Simulation summary

Compound, Symmetry, Method, Bulk modulus B_0 [GPa]
Zr4CoNiP2, "Pm, no. 6", DFT (r2SCAN), 155
Bi3CoO7, Ama2, r²SCAN+U, 124
ordered Rh2ZnIn0.5Ga0.5, "P4/mmm, no. 123", DFT (r2SCAN), 194
Cs2LiMnO4, "Cmc2_1, no. 36", r²SCAN+U, 33
CaLa5Se6, "C2/m, no. 12", r²SCAN+rVV10, 72
C13H14ClN5, "P-1, no. 2", r²SCAN+rVV10, 13
Ca8RhAu2, "C2/m, no. 12", DFT (r2SCAN), 24
Ti2VRh, "P4/mmm, no. 123", DFT (r2SCAN), 158
La2GaSb4, "P-4m2, no. 115", r²SCAN+rVV10, 59
BaCrF4, C2/m, r²SCAN+U, 39
V4W3Ru2, P-3m1, DFT (r2SCAN), 272
La4Mg3Al, R-3m, DFT (r2SCAN), 37